First-principles data

Q: What does PBEsol on HSE06 geometries give for a substitutional Zr impurity at the La site in A-type lanthanum oxide (charge 0, spin 1/2, about Cs symmetry, nucleus: La with 7 O at 2.34 to 2.77 Å, 6.4 Å from the atom with the most spin, mean of 2 alike) (remark: hardly checked against measurements for such a metal; this charge is never the stable one; the isotropic part lacks core polarization)?
A: The isotropic hyperfine constant a_iso of ¹³⁹La is 13.2 MHz and the axial component T of the ¹³⁹La A-tensor (A∥ = a_iso + 2T) is -0.28 MHz.